First-principles data

B₄Lu₃Ru₉Si₂ (space group P6/mmm) by r2SCAN meta-GGA => calculated E_gap 0.0 eV
Co₃Sb₃TaV₂ (space group Imm2) by DFT (PBE) => calculated E_gap 0.0 eV
AlCuSe₄Si (space group P222) by HSEsol => calculated E_gap 1.9 eV
Br₂CdF₂Rb₂ (space group I4/mmm) by r2SCAN+rVV10 => calculated E_gap 3.9 eV